inward transport of atomic hydrogen at the PtSi (011) facet terminated by silicon (axes b < a < c, the most weakly bound atom of an adsorbed layer of 10.1 H atoms/nm² (8 per cell), with the others left on the surface, from its most stable site on the surface to that up to 2.37 Å deep, no tunneling) was studied in RPBE + harmonic transition-state theory on rescaled rev-vdW-DF2 geometries and vibrations (remark: not checked against measurements; metastable, as a structure with two adatoms bonded lies lower), where its base-10 logarithm of the rate constant in s⁻¹ at 200 °C equals -1.0, its base-10 logarithm of the rate constant in s⁻¹ at 300 °C equals 1.4 and its base-10 logarithm of the rate constant in s⁻¹ at 400 °C equals 3.1. Within rev-vdW-DF2 + harmonic transition-state theory, inward transport of atomic carbon at the ZrSi<sub>2</sub> (021) facet terminated by silicon (axes c < a < b, 1.6 C atoms/nm², from its most stable site up to 2.58 Å deep to that 2.58 to 5.16 Å deep) (remark: not checked against measurements; a host atom moved far off its site) is found to have a base-10 logarithm of the rate constant in s⁻¹ at 200 °C of -10.9, a base-10 logarithm of the rate constant in s⁻¹ at 300 °C of -6.8 and a base-10 logarithm of the rate constant in s⁻¹ at 400 °C of -3.9. Within RPBE + harmonic transition-state theory on rescaled rev-vdW-DF2 geometries and vibrations, out-diffusion of hydrogen at the (10-11) face of ruthenium (10.6 H nm⁻² adsorbed layer with 7 atoms per cell, most weakly bound atom from its lowest-energy site at depth 2.15 to 4.3 Å to its lowest-energy site at depth 0 to 2.15 Å, other atoms of the layer left on the surface, tunneling excluded) (remark: not checked against measurements) is found to have a base-10 logarithm of the rate constant in s⁻¹ at 200 °C of 4.0, a base-10 logarithm of the rate constant in s⁻¹ at 300 °C of 5.6 and a base-10 logarithm of the rate constant in s⁻¹ at 400 °C of 6.7. The reaction Si-C + H2S → Si-SH + H-C of one molecule with one Si-C bond in Si<sub>32</sub>C<sub>16</sub>O<sub>48</sub>H<sub>32</sub> supercell representing OSG (SiCOH) with one CH<sub>2</sub> bridge per three oxygen bridges (for one 1.9 Å Si–C bond selected for low product energy, attacked Si coordinated by 1 O and 3 C, leaving C by 2 H and 2 Si, at 108°, 109° and 117° to the breaking bond) was studied in transition-state theory on r²SCAN+rVV10 (remark: not checked against measurements; the glass is a bond-switching model; may be several orders of magnitude too high; no tunnelling or back reaction), where its log₁₀ of the elementary-step rate constant in s⁻¹ once the molecule has reached the bond, at 25 °C equals -30.5 and its log10(r/s⁻¹) for the per-bond rate r at 25 °C and an equilibrium gas pressure of 1 bar equals -37.5.